## ZB gallium arsenide, As–B defect pair (As(Ga)–B(Ga)), ground-state configuration in each charge state
HSE06 hybrid DFT results
ΔE^f (q = +1, EF = Ev, hydrostatic, ΔV/V0 = -1.5%): -103 meV
ΔE^f (q = +1, EF = Ev, hydrostatic, ΔV/V0 = +1.5%): 98 meV
change in defect formation energy at -2% biaxial strain in the (001) plane, most favorable orientation, charge state +1, Fermi level at the VBM: -112 meV
change in defect formation energy at +2% biaxial strain in the (001) plane, most favorable orientation, charge state +1, Fermi level at the VBM: 238 meV
change in defect formation energy at -1% strain under uniaxial stress along [110] for charge state +1, most favorable orientation, Fermi level at the VBM: -3 meV
change in defect formation energy at +1% strain under uniaxial stress along [110] for charge state +1, most favorable orientation, Fermi level at the VBM: 24 meV

## zircon-type hafnium silicate, vanadium replacing Hf, ground-state configuration in each charge state
HSE06 hybrid DFT results
remark: the supercell may bias an open shell's anisotropy; not checked against measurements
ΔEf (q = 0) at a hydrostatic volume change ΔV/V0 = -1.5%: -173 meV
ΔEf (q = 0) at a hydrostatic volume change ΔV/V0 = +1.5%: 160 meV
E_form(ε_biax = -2%) − E_form(ε_biax = 0), (001) plane, q = 0: -330 meV
E_form(ε_biax = +2%) − E_form(ε_biax = 0), (001) plane, q = 0: 198 meV
strain-induced shift in formation energy for the lowest-energy defect orientation, uniaxial stress along [100], -1% strain, q = 0: -69 meV
strain-induced shift in formation energy for the lowest-energy defect orientation, uniaxial stress along [100], +1% strain, q = 0: 56 meV

## beta-gallium oxide, Cd replacing Ga (Cd(Ga)), ground-state configuration in each charge state
HSE06 hybrid DFT results
remark: the supercell may bias an open shell's anisotropy; not checked against measurements
ΔE^f (q = +1, EF = Ev, hydrostatic, ΔV/V0 = -1.5%): 143 meV
ΔE^f (q = +1, EF = Ev, hydrostatic, ΔV/V0 = +1.5%): -145 meV
ΔE_form (-2% biaxial strain, (001) plane, q = +1, EF at VBM): 240 meV
change in defect formation energy at -1% strain under uniaxial stress along [100], charge state +1, Fermi level at the VBM: 10 meV
change in defect formation energy at +1% strain under uniaxial stress along [100], charge state +1, Fermi level at the VBM: -10 meV

## ordered Hf0.5Zr0.5O2 (Pc, monoclinic), La–Sr defect pair (La(Zr)–Sr(Hf)), ordered alloy, ground-state structure in each charge state
HSE06 hybrid DFT results
remark: the pair may not be bound; not checked against measurements
ΔE^f (q = -3, EF = Ev, hydrostatic, ΔV/V0 = -1.5%): 627 meV
ΔE^f (q = -3, EF = Ev, hydrostatic, ΔV/V0 = +1.5%): -595 meV
ΔE_form (-2% biaxial strain, (001) plane, q = -3, EF at VBM): 977 meV
ΔE_form (+2% biaxial strain, (001) plane, q = -3, EF at VBM): -955 meV
change in defect formation energy at -1% strain under uniaxial stress along [100], charge state -3, Fermi level at the VBM: 83 meV
change in defect formation energy at +1% strain under uniaxial stress along [100], charge state -3, Fermi level at the VBM: -84 meV

## θ-alumina, Hf–N defect pair (Hf(Al)–N(O)), ground-state configuration in each charge state
HSE06 hybrid DFT results
remark: not checked against measurements
ΔE^f (q = -2, EF = Ev, hydrostatic, ΔV/V0 = -1.5%): 315 meV
ΔE^f (q = -2, EF = Ev, hydrostatic, ΔV/V0 = +1.5%): -311 meV
ΔE_form (-2% biaxial strain, (001) plane, q = -2, EF at VBM): 715 meV
ΔE_form (+2% biaxial strain, (001) plane, q = -2, EF at VBM): -707 meV
change in defect formation energy at -1% strain under uniaxial stress along [100], charge state -2, Fermi level at the VBM: 133 meV
change in defect formation energy at +1% strain under uniaxial stress along [100], charge state -2, Fermi level at the VBM: -130 meV

## alpha-quartz SiO2 (P3221), Sn on Si's site next to interstitial H, in its lowest form at each charge
HSE06 hybrid DFT results
remark: the supercell may bias an open shell's anisotropy; not checked against measurements
ΔEf (q = 0) at a hydrostatic volume change ΔV/V0 = -1.5%: 100 meV
ΔEf (q = 0) at a hydrostatic volume change ΔV/V0 = +1.5%: -97 meV
E_form(ε_biax = -2%) − E_form(ε_biax = 0), (001) plane, q = 0: 258 meV
E_form(ε_biax = +2%) − E_form(ε_biax = 0), (001) plane, q = 0: -273 meV
strain-induced shift in formation energy for the lowest-energy defect orientation, uniaxial stress along [100], -1% strain, q = 0: 32 meV
strain-induced shift in formation energy for the lowest-energy defect orientation, uniaxial stress along [100], +1% strain, q = 0: -79 meV

## zinc-blende ZnTe, N–vacancy defect pair (N(Te)–V(Te)), ground-state configuration in each charge state
HSE06 hybrid DFT results
remark: not checked against measurements
ΔE^f (q = +1, EF = Ev, hydrostatic, ΔV/V0 = -1.5%): -107 meV
ΔE^f (q = +1, EF = Ev, hydrostatic, ΔV/V0 = +1.5%): 94 meV
change in defect formation energy at -2% biaxial strain in the (001) plane, most favorable orientation, charge state +1, Fermi level at the VBM: -137 meV
change in defect formation energy at +2% biaxial strain in the (001) plane, most favorable orientation, charge state +1, Fermi level at the VBM: 129 meV
change in defect formation energy at -1% strain under uniaxial stress along [110] for charge state +1, most favorable orientation, Fermi level at the VBM: 1 meV
change in defect formation energy at +1% strain under uniaxial stress along [110] for charge state +1, most favorable orientation, Fermi level at the VBM: 15 meV

## diamond-cubic germanium (Fd-3m, cubic), Ga–N defect pair (Ga(Ge)–N(Ge)), ground-state configuration in each charge state
HSE06 hybrid DFT results
ΔE^f (q = -2, EF = Ev, hydrostatic, ΔV/V0 = -1.5%): -127 meV
ΔE^f (q = -2, EF = Ev, hydrostatic, ΔV/V0 = +1.5%): 114 meV
change in defect formation energy at -2% biaxial strain in the (001) plane, most favorable orientation, charge state -2, Fermi level at the VBM: -527 meV
change in defect formation energy at +2% biaxial strain in the (001) plane, most favorable orientation, charge state -2, Fermi level at the VBM: -219 meV
change in defect formation energy at -1% strain under uniaxial stress along [110] for charge state -2, most favorable orientation, Fermi level at the VBM: -263 meV
change in defect formation energy at +1% strain under uniaxial stress along [110] for charge state -2, most favorable orientation, Fermi level at the VBM: -117 meV

## monoclinic hafnium oxide, S–H defect pair (S(O)–H(i)), ground-state configuration in each charge state
HSE06 hybrid DFT results
remark: not checked against measurements
ΔE^f (q = +1, EF = Ev, hydrostatic, ΔV/V0 = -1.5%): 83 meV
ΔE^f (q = +1, EF = Ev, hydrostatic, ΔV/V0 = +1.5%): -122 meV
ΔE_form (-2% biaxial strain, (001) plane, q = +1, EF at VBM): 599 meV
ΔE_form (+2% biaxial strain, (001) plane, q = +1, EF at VBM): -577 meV
change in defect formation energy at -1% strain under uniaxial stress along [100], charge state +1, Fermi level at the VBM: -6 meV
change in defect formation energy at +1% strain under uniaxial stress along [100], charge state +1, Fermi level at the VBM: -6 meV

## 4H-silicon carbide (P63mc, hexagonal), Si–Ti defect pair (Si(C)–Ti(Si)), ground-state configuration in each charge state
HSE06 hybrid DFT results
remark: not checked against measurements
ΔE^f (q = +1, EF = Ev, hydrostatic, ΔV/V0 = -1.5%): 390 meV
ΔE^f (q = +1, EF = Ev, hydrostatic, ΔV/V0 = +1.5%): -381 meV
ΔE_form (-2% biaxial strain, (001) plane, q = +1, EF at VBM): 1473 meV
ΔE_form (+2% biaxial strain, (001) plane, q = +1, EF at VBM): -1225 meV
change in defect formation energy at -1% strain under uniaxial stress along [100] for charge state +1, most favorable orientation, Fermi level at the VBM: 333 meV
change in defect formation energy at +1% strain under uniaxial stress along [100] for charge state +1, most favorable orientation, Fermi level at the VBM: -234 meV

## rock-salt magnesium oxide, Sc–Ti defect pair (Sc(Mg)–Ti(Mg)), ground-state configuration in each charge state
HSE06 hybrid DFT results
remark: the supercell may bias an open shell's anisotropy; not checked against measurements
ΔE^f (q = +1, EF = Ev, hydrostatic, ΔV/V0 = -1.5%): 116 meV
ΔE^f (q = +1, EF = Ev, hydrostatic, ΔV/V0 = +1.5%): -109 meV
change in defect formation energy at -2% biaxial strain in the (001) plane, most favorable orientation, charge state +1, Fermi level at the VBM: 283 meV
change in defect formation energy at +2% biaxial strain in the (001) plane, most favorable orientation, charge state +1, Fermi level at the VBM: -162 meV
change in defect formation energy at -1% strain under uniaxial stress along [110] for charge state +1, most favorable orientation, Fermi level at the VBM: 60 meV
change in defect formation energy at +1% strain under uniaxial stress along [110] for charge state +1, most favorable orientation, Fermi level at the VBM: -20 meV

## diamond cubic silicon, Sn–Zn defect pair (Sn(Si)–Zn(Si)), ground-state configuration in each charge state
HSE06 hybrid DFT results
ΔE^f (q = -1, EF = Ev, hydrostatic, ΔV/V0 = -1.5%): 122 meV
ΔE^f (q = -1, EF = Ev, hydrostatic, ΔV/V0 = +1.5%): -122 meV
change in defect formation energy at -2% biaxial strain in the (001) plane, most favorable orientation, charge state -1, Fermi level at the VBM: 54 meV
change in defect formation energy at +2% biaxial strain in the (001) plane, most favorable orientation, charge state -1, Fermi level at the VBM: -415 meV
change in defect formation energy at -1% strain under uniaxial stress along [110] for charge state -1, most favorable orientation, Fermi level at the VBM: -69 meV
change in defect formation energy at +1% strain under uniaxial stress along [110] for charge state -1, most favorable orientation, Fermi level at the VBM: -119 meV

## wurtzite gallium nitride, Ca–Be defect pair (Ca(Ga)–Be(i)), ground-state configuration in each charge state
HSE06 hybrid DFT results
remark: not checked against measurements
ΔE^f (q = +1, EF = Ev, hydrostatic, ΔV/V0 = -1.5%): 313 meV
ΔE^f (q = +1, EF = Ev, hydrostatic, ΔV/V0 = +1.5%): -306 meV
ΔE_form (-2% biaxial strain, (001) plane, q = +1, EF at VBM): 682 meV
ΔE_form (+2% biaxial strain, (001) plane, q = +1, EF at VBM): -551 meV
change in defect formation energy at -1% strain under uniaxial stress along [100] for charge state +1, most favorable orientation, Fermi level at the VBM: 114 meV
change in defect formation energy at +1% strain under uniaxial stress along [100] for charge state +1, most favorable orientation, Fermi level at the VBM: -100 meV